{"formula": "Zn8FeGa3O9N3", "sg": "P1", "xc": "r2SCAN", "volume [Å³/atom]": 11.8}